Within LDA, MoCr4 (I4/m, #87) (remark: doubtful: the average over energy may be far from the value at the Fermi level itself, and can even change the other way) is found to have a DOS near EF (about ±0.4 eV) of 0.818 states/eV per atom.
A neutral Ag antisite on the Ca site in Ca3Ag3As2Sb (P31m, #157) (27-site supercell, all Δμ = 0 relative to the elemental phases) was studied in PBEsol, where its formation enthalpy equals 3.0 eV.
Within PBEsol, the (0 1 0) face of BaPb4Se5 (Immm, #71) (film 6.2 angstroms in thickness) is found to have an electron affinity χ of 3.0 eV.
Within HISS, the (1 0 0) face of Pb3SSeTe (C2/m, #12) (film 13.0 angstroms in thickness) is found to have an electron affinity χ of 3.6 eV.